Relaxed structures from a DFT study of interstitial Ag at the Cd core of the Frank partial of interstitial type in CdTe (F-43m)

They can include metastable forms and reference structures, such as a clean host or a free molecule. Learned potentials proposed many of the starting structures, and made any amorphous part.

The host after the guest has left (312 Cd and 312 Te atoms), relaxed in r2SCAN:
624
Lattice="24.1519 -24.6526 0.0031 23.9229 24.6526 -0.1369 0 0 18.5481" pbc="T T T"
Cd 41.657 2.278 -0.108
Te 33.542 3.317 -0.061
Cd 35.856 5.046 -0.058
Te 19.861 7.137 -0.052
Te 28.04 7.087 -0.079
Cd 22.586 8.011 -0.067
Cd 30.717 8.104 -0.104
Te 22.672 10.863 -0.088
Te 30.76 10.978 -0.118
Cd 25.366 11.79 -0.103
Cd 17.41 12.191 -0.067
Te 27.927 -15.615 -0.028
Cd 30.615 -14.761 -0.021
Te 14.682 -12.533 0.007
Te 30.628 -11.944 -0.024
Te 22.632 -11.827 -0.027
Cd 17.246 -11.264 -0.012
Cd 33.397 -11.341 -0.022
Cd 25.301 -10.851 -0.029
Te 33.356 -8.488 -0.023
Te 17.355 -8.416 -0.009
Cd 12.05 -8.171 0.02
Te 25.336 -8.01 -0.028
Cd 36.133 -7.942 -0.011
Cd 19.93 -7.167 -0.021
Cd 28.04 -7.108 -0.026
Te 12.22 -5.342 0.048
Cd 6.764 -5.111 0.008
Te 36.083 -5.065 0.029
Te 19.96 -4.305 -0.018
Te 28.099 -4.258 -0.023
Cd 30.841 -3.426 -0.015
Cd 22.635 -3.309 -0.023
Te 6.716 -2.29 -0.006
Te 22.613 -0.451 -0.027
Te 30.855 -0.54 0.013
Cd 17.051 0.311 -0.025
Cd 33.583 0.353 -0.01
Cd 25.334 0.459 -0.017
Te 17.013 3.327 0.028
Te 25.304 3.312 -0.041
Cd 28.029 4.23 -0.046
Cd 19.741 4.254 -0.025
Te 11.853 8.559 0.029
Cd 14.692 8.779 -0.02
Te 14.631 11.648 -0.034
Cd 11.82 5.801 0.298
Cd 37.739 1.984 1.084
Cd 40.5 -1.371 2.007
Te 8.081 1.552 2.005
Te 43.12 -2.342 2.108
Cd 13.669 -1.048 2.094
Cd 45.501 2.392 2.128
Cd 24.127 23.224 2.142
Te 40.239 -5.806 2.187
Cd 42.991 -5.148 2.168
Te 16.002 -4.686 2.237
Cd 8.06 -1.246 2.221
Te 40.353 1.412 2.203
Cd 5.378 2.391 2.174
Te 12.859 4.113 2.238
Te 37.398 4.516 2.24
Cd 39.96 5.763 2.152
Te 32.1 7.181 2.214
Cd 26.663 8.014 2.239
Cd 34.557 8.68 2.161
Te 26.725 10.864 2.216
Te 34.684 11.527 2.183
Cd 21.371 11.865 2.232
Cd 29.392 11.888 2.2
Te 21.408 14.701 2.205
Te 29.454 14.742 2.185
Cd 24.1 15.6 2.194
Cd 16.084 16.032 2.222
Cd 32.039 15.954 2.184
Te 24.104 18.433 2.167
Cd 26.757 19.412 2.172
Te 24.211 -23.258 2.266
Te 21.39 -19.445 2.291
Cd 24.013 -18.424 2.286
Te 16.008 -16.073 2.31
Te 31.923 -15.749 2.286
Te 23.961 -15.598 2.289
Cd 18.605 -14.908 2.297
Cd 26.617 -14.634 2.285
Te 34.684 -12.347 2.321
Te 18.652 -12.074 2.302
Cd 13.286 -11.759 2.329
Te 26.631 -11.804 2.291
Cd 21.263 -10.93 2.292
Cd 29.331 -10.931 2.293
Te 37.425 -9.043 2.301
Te 21.308 -8.082 2.294
Te 29.361 -8.096 2.294
Cd 15.94 -7.545 2.278
Cd 32.112 -7.359 2.292
Cd 23.977 -7.083 2.293
Te 8.222 -5.868 2.301
Te 32.139 -4.492 2.304
Te 24.024 -4.233 2.29
Cd 18.555 -3.399 2.301
Cd 26.731 -3.316 2.297
Te 2.842 -2.405 2.309
Te 18.5 -0.512 2.301
Te 26.745 -0.462 2.299
Cd 29.472 0.435 2.328
Cd 21.203 0.471 2.287
Te 21.16 3.333 2.292
Te 29.434 3.3 2.274
Cd 23.899 4.225 2.28
Cd 32.133 4.279 2.252
Cd 15.646 4.594 2.27
Te 5.051 5.204 2.265
Cd 7.696 6.096 2.275
Te 23.957 7.077 2.253
Te 15.836 7.512 2.286
Cd 18.59 8.22 2.267
Te 18.64 11.078 2.252
Cd 13.339 12.745 2.286
Te 13.424 -8.919 2.357
Cd 10.797 -4.608 2.362
Cd 34.922 -3.819 2.364
Te 34.887 -0.881 2.352
Cd 10.536 9.482 2.38
Te 10.874 -1.768 2.458
Cd 37.068 0.026 3.999
Te 39.05 -2.045 4.333
Cd 44.39 -1.417 4.438
Cd 11.779 5.478 4.446
Cd 25.513 -22.242 4.539
Cd 38.913 -4.83 4.505
Te 4.011 1.438 4.474
Te 44.292 1.391 4.455
Cd 8.976 2.359 4.534
Te 41.389 5.075 4.48
Te 35.958 7.912 4.479
Cd 30.718 8.105 4.532
Cd 38.489 9.268 4.492
Te 22.678 10.863 4.549
Te 30.76 10.979 4.519
Cd 25.372 11.796 4.534
Cd 33.293 12.321 4.504
Te 25.426 14.64 4.51
Te 17.368 14.997 4.542
Cd 28.089 15.636 4.503
Cd 20.114 15.703 4.522
Te 20.127 18.522 4.488
Te 28.107 18.477 4.48
Cd 22.81 19.411 4.487
Te 22.865 22.24 4.459
Te 25.304 -19.417 4.595
Cd 20.076 -18.525 4.615
Cd 27.939 -18.442 4.589
Te 20.005 -15.712 4.617
Te 27.922 -15.622 4.597
Cd 30.606 -14.762 4.585
Cd 22.633 -14.656 4.61
Te 14.694 -12.542 4.635
Te 30.626 -11.943 4.609
Te 22.631 -11.823 4.614
Cd 33.387 -11.305 4.636
Cd 17.245 -11.241 4.61
Cd 25.3 -10.85 4.612
Te 9.501 -9.49 4.645
Te 33.355 -8.464 4.619
Te 17.337 -8.392 4.596
Te 25.338 -8.009 4.613
Cd 36.137 -7.938 4.624
Cd 19.927 -7.181 4.611
Cd 28.042 -7.107 4.615
Cd 6.796 -5.079 4.598
Te 19.969 -4.318 4.6
Te 28.099 -4.257 4.619
Cd 14.687 -3.943 4.63
Cd 30.842 -3.429 4.622
Cd 22.64 -3.309 4.605
Te 6.836 -2.248 4.564
Cd 4.152 -1.381 4.598
Te 22.622 -0.453 4.598
Cd 17.099 0.41 4.626
Cd 33.58 0.355 4.631
Cd 25.342 0.459 4.613
Cd 41.639 2.276 4.557
Te 25.31 3.312 4.599
Te 33.542 3.319 4.575
Te 16.966 3.367 4.589
Cd 28.033 4.231 4.592
Cd 19.723 4.254 4.601
Cd 35.852 5.056 4.578
Te 8.973 5.165 4.599
Te 19.86 7.137 4.588
Te 28.041 7.088 4.557
Cd 22.587 8.01 4.573
Te 11.837 8.322 4.633
Cd 14.644 8.745 4.589
Te 14.595 11.61 4.605
Cd 17.376 12.164 4.566
Cd 12.025 -8.125 4.675
Te 12.134 -5.289 4.75
Te 36.086 -5.06 4.667
Te 14.584 -1.084 4.682
Te 30.853 -0.542 4.653
Te 11.719 1.76 4.936
Cd 11.555 -1.1 5.083
Cd 37.721 1.994 5.671
Cd 40.487 -1.374 6.651
Te 40.232 -5.807 6.823
Cd 42.983 -5.149 6.808
Te 43.107 -2.343 6.754
Te 7.677 1.394 6.797
Cd 45.568 2.383 6.752
Cd 39.95 5.77 6.791
Cd 34.557 8.674 6.802
Te 34.685 11.52 6.82
Cd 29.391 11.886 6.838
Te 21.409 14.698 6.838
Te 29.446 14.74 6.825
Cd 24.102 15.599 6.827
Cd 32.024 15.965 6.821
Te 24.121 18.432 6.8
Cd 26.777 19.415 6.797
Cd 24.154 23.24 6.757
Te 24.291 -23.24 6.882
Te 21.4 -19.455 6.926
Te 29.206 -19.402 6.919
Cd 24.017 -18.428 6.912
Te 31.906 -15.708 6.917
Te 23.969 -15.601 6.924
Cd 18.596 -14.894 6.93
Cd 26.629 -14.643 6.922
Te 34.689 -12.391 6.932
Te 18.64 -12.059 6.932
Te 26.633 -11.811 6.928
Cd 21.256 -10.928 6.933
Cd 29.333 -10.938 6.929
Te 37.42 -9.047 6.937
Te 21.301 -8.079 6.933
Te 29.365 -8.1 6.932
Cd 15.969 -7.609 6.944
Cd 32.113 -7.349 6.94
Cd 23.972 -7.079 6.929
Te 8.162 -5.857 6.948
Te 16.088 -4.757 6.931
Te 32.145 -4.483 6.943
Te 24.015 -4.229 6.93
Cd 18.602 -3.385 6.919
Cd 26.724 -3.315 6.935
Te 2.872 -2.398 6.9
Te 18.543 -0.505 6.921
Te 26.737 -0.461 6.939
Cd 21.231 0.477 6.916
Te 40.311 1.407 6.85
Cd 5.071 2.441 6.873
Te 21.153 3.339 6.919
Te 29.434 3.299 6.913
Cd 23.893 4.226 6.913
Cd 32.134 4.277 6.89
Te 37.393 4.51 6.873
Cd 7.713 6.152 6.906
Te 23.961 7.078 6.891
Te 32.098 7.18 6.851
Te 15.81 7.498 6.922
Cd 26.667 8.014 6.875
Cd 18.584 8.216 6.905
Cd 10.537 9.419 6.922
Te 26.725 10.864 6.853
Te 18.633 11.072 6.885
Cd 21.367 11.86 6.865
Cd 13.334 12.743 6.927
Cd 16.078 16.03 6.858
Te 16.002 -16.065 6.952
Cd 13.291 -11.781 6.952
Te 13.437 -8.944 6.97
Cd 34.928 -3.806 7.002
Cd 8.079 -1.419 6.95
Te 34.909 -0.867 6.987
Cd 29.465 0.433 6.966
Cd 15.907 4.546 6.98
Cd 10.691 -4.529 7.083
Te 12.978 4.726 7.101
Te 10.753 -1.759 7.598
Te 12.017 2.141 7.643
Cd 37.07 0.036 8.672
Te 14.535 -0.914 8.822
Cd 9.217 2.52 8.803
Te 39.043 -2.051 8.978
Cd 38.911 -4.837 9.147
Cd 44.411 -1.418 9.068
Te 44.31 1.391 9.065
Te 41.393 5.076 9.109
Te 35.961 7.905 9.118
Cd 38.483 9.277 9.137
Cd 33.292 12.322 9.138
Te 25.415 14.633 9.149
Cd 28.076 15.625 9.143
Te 20.139 18.533 9.12
Te 28.076 18.463 9.129
Cd 22.823 19.421 9.114
Te 22.892 22.249 9.077
Cd 25.456 -22.229 9.243
Te 25.291 -19.406 9.238
Cd 20.08 -18.521 9.243
Cd 27.926 -18.434 9.24
Te 20.003 -15.709 9.246
Te 27.927 -15.615 9.246
Cd 22.634 -14.661 9.241
Te 22.632 -11.827 9.247
Cd 25.301 -10.851 9.245
Te 25.337 -8.01 9.246
Cd 28.04 -7.108 9.248
Cd 14.661 -3.76 9.158
Te 22.613 -0.451 9.247
Cd 17.051 0.31 9.249
Te 3.938 1.425 9.226
Cd 41.657 2.278 9.166
Te 25.304 3.312 9.233
Te 33.541 3.317 9.213
Cd 28.029 4.23 9.228
Cd 19.741 4.254 9.249
Cd 35.855 5.045 9.215
Te 9.053 5.26 9.215
Te 19.861 7.137 9.222
Te 28.04 7.087 9.195
Cd 22.586 8.011 9.207
Cd 30.717 8.104 9.17
Te 22.672 10.863 9.186
Te 30.76 10.978 9.156
Te 14.631 11.648 9.24
Cd 25.366 11.79 9.171
Cd 17.41 12.191 9.207
Te 17.384 15.02 9.177
Cd 20.131 15.715 9.157
Cd 30.615 -14.761 9.253
Te 14.681 -12.533 9.281
Te 30.628 -11.944 9.25
Cd 17.246 -11.264 9.262
Cd 33.397 -11.341 9.252
Te 9.503 -9.491 9.271
Te 33.356 -8.489 9.251
Te 17.355 -8.416 9.266
Cd 12.05 -8.171 9.294
Cd 36.134 -7.942 9.263
Cd 19.93 -7.167 9.253
Te 12.221 -5.342 9.322
Cd 6.764 -5.11 9.282
Te 36.083 -5.065 9.303
Te 19.96 -4.305 9.256
Te 28.099 -4.258 9.251
Cd 30.841 -3.426 9.259
Cd 22.635 -3.309 9.251
Te 6.716 -2.29 9.268
Cd 4.056 -1.395 9.252
Te 30.855 -0.54 9.288
Cd 33.583 0.353 9.263
Cd 25.334 0.459 9.257
Te 17.012 3.326 9.301
Te 11.853 8.559 9.303
Cd 14.692 8.779 9.255
Cd 11.821 5.802 9.571
Cd 37.739 1.983 10.362
Cd 40.499 -1.372 11.281
Te 8.081 1.552 11.279
Cd 42.991 -5.148 11.442
Te 43.12 -2.342 11.382
Cd 13.669 -1.033 11.369
Cd 5.378 2.391 11.447
Cd 45.501 2.393 11.401
Cd 39.96 5.763 11.426
Cd 34.557 8.68 11.435
Te 24.104 18.433 11.441
Cd 26.757 19.411 11.446
Cd 24.127 23.224 11.416
Te 24.212 -23.258 11.54
Te 40.239 -5.806 11.461
Te 16.001 -4.686 11.511
Cd 8.062 -1.246 11.495
Te 40.353 1.412 11.478
Te 29.434 3.3 11.548
Te 12.858 4.114 11.512
Cd 32.133 4.279 11.527
Te 37.398 4.517 11.513
Cd 15.646 4.593 11.544
Te 5.051 5.204 11.539
Cd 7.696 6.096 11.548
Te 23.957 7.077 11.527
Te 32.1 7.181 11.488
Cd 26.663 8.014 11.513
Cd 18.59 8.22 11.541
Te 26.725 10.864 11.49
Te 18.64 11.078 11.526
Te 34.684 11.527 11.457
Cd 21.371 11.865 11.506
Cd 29.392 11.888 11.474
Te 21.408 14.701 11.479
Te 29.454 14.742 11.46
Cd 24.1 15.6 11.468
Cd 16.083 16.031 11.496
Cd 32.04 15.954 11.458
Te 21.39 -19.445 11.565
Cd 24.013 -18.424 11.559
Te 16.008 -16.072 11.584
Te 31.923 -15.749 11.56
Te 23.961 -15.598 11.563
Cd 18.605 -14.908 11.571
Cd 26.617 -14.634 11.559
Te 34.684 -12.347 11.595
Te 18.652 -12.073 11.576
Cd 13.286 -11.759 11.603
Te 26.631 -11.804 11.565
Cd 21.263 -10.93 11.566
Cd 29.331 -10.931 11.567
Te 37.425 -9.044 11.575
Te 13.424 -8.919 11.632
Te 21.308 -8.082 11.568
Te 29.36 -8.096 11.568
Cd 15.94 -7.544 11.552
Cd 32.112 -7.36 11.566
Cd 23.977 -7.083 11.567
Te 8.223 -5.868 11.575
Cd 10.798 -4.607 11.636
Te 32.138 -4.492 11.578
Te 24.024 -4.233 11.564
Cd 34.922 -3.82 11.638
Cd 18.555 -3.399 11.575
Cd 26.731 -3.316 11.571
Te 2.842 -2.405 11.583
Te 34.887 -0.882 11.627
Te 18.5 -0.512 11.574
Te 26.745 -0.462 11.573
Cd 29.472 0.435 11.602
Cd 21.203 0.471 11.561
Te 21.16 3.333 11.566
Cd 23.899 4.224 11.554
Te 15.836 7.512 11.56
Cd 13.339 12.745 11.56
Te 10.875 -1.768 11.732
Cd 10.536 9.482 11.654
Cd 37.067 0.026 13.273
Te 39.05 -2.045 13.607
Cd 44.39 -1.417 13.711
Te 4.011 1.438 13.748
Te 44.293 1.391 13.728
Cd 11.778 5.477 13.721
Te 22.866 22.24 13.732
Cd 25.513 -22.242 13.813
Cd 38.913 -4.83 13.779
Te 6.836 -2.248 13.838
Cd 41.64 2.276 13.83
Cd 8.974 2.36 13.808
Te 33.542 3.319 13.849
Te 41.389 5.075 13.754
Te 28.041 7.088 13.831
Te 35.958 7.911 13.753
Cd 22.587 8.01 13.848
Cd 30.718 8.105 13.806
Cd 38.489 9.268 13.767
Te 22.678 10.863 13.823
Te 30.76 10.979 13.793
Cd 25.372 11.796 13.808
Cd 17.376 12.164 13.84
Cd 33.293 12.321 13.779
Te 25.426 14.64 13.784
Te 17.368 14.997 13.816
Cd 28.089 15.637 13.777
Cd 20.114 15.702 13.796
Te 20.127 18.522 13.762
Te 28.107 18.477 13.754
Cd 22.809 19.411 13.761
Te 25.304 -19.417 13.869
Cd 20.077 -18.525 13.889
Cd 27.939 -18.442 13.862
Te 20.005 -15.712 13.891
Te 27.922 -15.622 13.871
Cd 30.606 -14.762 13.859
Cd 22.633 -14.656 13.884
Te 14.694 -12.542 13.909
Te 30.626 -11.943 13.883
Te 22.631 -11.823 13.888
Cd 33.387 -11.306 13.911
Cd 17.245 -11.24 13.884
Cd 25.3 -10.85 13.886
Te 9.501 -9.49 13.919
Te 33.355 -8.464 13.893
Te 17.337 -8.391 13.871
Cd 12.025 -8.125 13.949
Te 25.338 -8.01 13.887
Cd 36.137 -7.938 13.899
Cd 19.927 -7.181 13.886
Cd 28.042 -7.107 13.889
Cd 6.796 -5.079 13.872
Te 36.086 -5.061 13.942
Te 19.969 -4.318 13.875
Te 28.099 -4.257 13.893
Cd 14.687 -3.941 13.904
Cd 30.841 -3.429 13.896
Cd 22.64 -3.309 13.879
Cd 4.152 -1.381 13.871
Te 22.622 -0.453 13.872
Te 30.853 -0.542 13.927
Cd 17.099 0.41 13.9
Cd 33.58 0.355 13.905
Cd 25.341 0.459 13.887
Te 25.31 3.312 13.873
Te 16.966 3.366 13.863
Cd 28.033 4.231 13.866
Cd 19.722 4.254 13.875
Cd 35.853 5.055 13.852
Te 8.972 5.165 13.873
Te 19.86 7.137 13.862
Te 11.837 8.321 13.907
Cd 14.644 8.744 13.863
Te 14.595 11.61 13.879
Te 12.135 -5.289 14.024
Te 14.584 -1.082 13.957
Te 11.717 1.762 14.213
Cd 11.555 -1.098 14.357
Cd 37.723 1.994 14.945
Cd 40.488 -1.374 15.925
Te 43.108 -2.343 16.028
Cd 45.569 2.383 16.026
Cd 24.154 23.24 16.031
Te 40.232 -5.807 16.097
Cd 42.983 -5.149 16.082
Te 7.677 1.394 16.072
Te 40.312 1.407 16.124
Cd 5.071 2.441 16.147
Te 37.394 4.51 16.147
Cd 39.95 5.77 16.065
Te 32.098 7.179 16.125
Cd 26.667 8.014 16.149
Cd 34.557 8.674 16.076
Te 26.725 10.864 16.127
Te 34.685 11.519 16.095
Cd 21.367 11.86 16.139
Cd 29.391 11.886 16.112
Te 21.409 14.698 16.112
Te 29.446 14.74 16.099
Cd 24.102 15.599 16.101
Cd 16.078 16.03 16.132
Cd 32.024 15.965 16.095
Te 24.121 18.432 16.074
Cd 26.777 19.415 16.071
Te 24.291 -23.24 16.156
Te 21.4 -19.455 16.2
Te 29.206 -19.402 16.194
Cd 24.018 -18.428 16.186
Te 16.002 -16.065 16.226
Te 31.906 -15.708 16.191
Te 23.969 -15.601 16.198
Cd 18.596 -14.894 16.204
Cd 26.629 -14.643 16.196
Te 34.688 -12.391 16.206
Te 18.64 -12.059 16.207
Cd 13.291 -11.781 16.226
Te 26.633 -11.811 16.202
Cd 21.256 -10.928 16.207
Cd 29.333 -10.938 16.203
Te 37.42 -9.048 16.211
Te 13.437 -8.944 16.244
Te 21.301 -8.079 16.207
Te 29.364 -8.101 16.206
Cd 15.969 -7.608 16.218
Cd 32.113 -7.349 16.214
Cd 23.972 -7.079 16.203
Te 8.162 -5.857 16.222
Te 16.087 -4.756 16.205
Te 32.145 -4.484 16.217
Te 24.015 -4.229 16.204
Cd 18.601 -3.385 16.193
Cd 26.724 -3.315 16.209
Te 2.872 -2.398 16.174
Cd 8.079 -1.419 16.224
Te 18.543 -0.505 16.195
Te 26.737 -0.461 16.213
Cd 29.465 0.434 16.24
Cd 21.231 0.477 16.191
Te 21.153 3.338 16.193
Te 29.434 3.299 16.187
Cd 23.893 4.226 16.187
Cd 32.134 4.277 16.164
Cd 7.713 6.153 16.18
Te 23.961 7.078 16.165
Te 15.81 7.497 16.196
Cd 18.584 8.216 16.178
Cd 10.537 9.419 16.196
Te 18.633 11.072 16.159
Cd 13.334 12.743 16.202
Cd 34.928 -3.806 16.275
Te 34.908 -0.867 16.261
Cd 15.907 4.545 16.254
Cd 10.691 -4.529 16.356
Te 12.979 4.725 16.377
Te 10.753 -1.759 16.872
Te 12.017 2.141 16.921
Cd 37.072 0.037 17.941
Te 14.535 -0.912 18.096
Cd 9.216 2.521 18.077
Te 39.044 -2.051 18.252
Cd 44.411 -1.418 18.342
Te 44.31 1.391 18.339
Cd 38.91 -4.837 18.421
Cd 14.661 -3.758 18.432
Te 41.393 5.076 18.383
Te 35.961 7.905 18.392
Cd 38.484 9.277 18.41
Cd 33.292 12.322 18.412
Te 25.415 14.633 18.423
Cd 28.076 15.625 18.417
Cd 20.131 15.715 18.431
Te 20.139 18.533 18.394
Te 28.076 18.463 18.403
Cd 22.823 19.421 18.388
Te 22.892 22.249 18.351
Cd 25.456 -22.229 18.518
Te 25.29 -19.406 18.512
Cd 20.08 -18.521 18.517
Cd 27.926 -18.434 18.514
Te 20.003 -15.709 18.52
Cd 22.634 -14.661 18.516
Te 9.503 -9.491 18.544
Cd 4.055 -1.395 18.526
Te 3.938 1.425 18.5
Te 9.053 5.261 18.489
Te 17.384 15.02 18.451
